Simulation summary

Crystal; Space group; Method; Mean atomic volume [Å^3/atom]
PtNiGe2; Pmn21; DFT-r2SCAN; 15.0